formula & space group & method & imaginary dielectric function ε2 (interband only) at 3 eV & imaginary dielectric function ε2 (interband only) at 5 eV \\
\hline
tetragonal intermetallic Sr5In3 & I4/mcm, No. 140 & r²SCAN & 3.9 & 3.8 \\